Calculated properties

crystal & space group & theory & result \\
\hline
EuCuP & P63/mmc & r2SCAN & ρλ product along the least favorable axis 92.4 ×10⁻¹⁶ Ω m²; transport spin polarization 84 % \\
Ca6Ga5Al & Cmmm & r2SCAN & ρλ product along the least favorable axis 13.7 ×10⁻¹⁶ Ω m² \\
Y4Rh2Pd & R-3m & r2SCAN & ρλ product along the least favorable axis 17.6 ×10⁻¹⁶ Ω m² \\
ZrAl & P4/mmm & r2SCAN & ρλ product along the least favorable axis 13.3 ×10⁻¹⁶ Ω m² \\